Calculated properties

F at an interstitial site in low-density amorphous InGaZnO4, ρ = 4.75 g cm⁻³, site where it relaxes to a fluoride ion in charge state -1, F coordinated to two In atoms at 2.14 and 2.22 Å, E_F at the CBM, relative to ½F2 | DD-PBE0 (remark: a learned potential made the glass; not checked against measurements; one site in one model) | formation energy in charge state -1 -3.91 eV
NH2N_ads on platinum (111) | RPBE//rev-vdW-DF2 (remark: the same calculation in rev-vdW-DF2 missed its lab check) | formation energy relative to NH3(g) and H2(g) 2.26 eV
interstitial O near the interface of amorphous HfO2 on amorphous Al2O3, 0.9 Å into the amorphous HfO2 from interface 1, bonded to 1 Hf + 1 O at charge +2, bonded to 2 Al + 1 Hf at charge -2, Fermi level at the VBM of amorphous HfO2, against O2 molecules | HSE06 (remark: one site in one model; not converged with the cell's size; its depth differs with its charge; not checked against measurements) | defect formation energy in charge state -1 3.08 eV | defect formation energy in charge state -2 4.33 eV
Cu(cyclo[CH2CH2CHCHCH2CHCHCH]) adsorbed on Al/Cu-terminated η2-CuAl(001) (axes b < c < a) | RPBE//rev-vdW-DF2 (remark: the same calculation in rev-vdW-DF2 missed its lab check) | energy of formation from Cu(s), CH4(g) and H2(g) 10.04 eV
Al(CH3CH(CH2)CH3)(iPr-amd) adsorbed on Al/Cu-terminated θ-CuAl2(101), iPr-amd: N,N'-diisopropylacetamidinate | RPBE//rev-vdW-DF2 (remark: the same calculation in rev-vdW-DF2 missed its lab check) | ΔE_f [Al(s), CH4(g), NH3(g), H2(g) reference] 11.00 eV
cyclo[CCHCHCHCH] adsorbed on Ru/Si-terminated CsCl-type RuSi(110) precovered with 14.4 Si per nm², 0.97 nm² cell | rev-vdW-DF2 (remark: this method missed its lab check on clean surfaces) | formation energy relative to CH4(g) and H2(g) 5.83 eV | weakening of adsorption relative to the clean surface (positive if weaker) 0.14 eV
NH2NH on Ir(211) in the presence of preadsorbed acac (1.6 ligands/nm²), 1.82 nm² cell, acac: acetylacetonate | optB88-vdW//rev-vdW-DF2 (remark: the same calculation in rev-vdW-DF2 missed its lab check on clean surfaces; the layer rearranges into a higher form than its reference, and a lower one may exist; the layer has a lower arrangement that the search missed; the search may have missed a lower arrangement of the layer) | formation energy relative to NH3(g) and H2(g) 0.17 eV
nitrogen substituting for oxygen in amorphous gallium zinc oxide with Ga:Zn = 1:2, O site originally coordinated by two Ga (1.86, 1.88 Å) and one Zn (1.96 Å), Fermi level at the CBM, referenced to ½N2 and ½O2 | r2SCAN (remark: a learned potential made the glass; not checked against measurements, and a related check on crystals missed; one site in one model) | formation energy in charge state +1 5.82 eV | formation energy in charge state -1 3.52 eV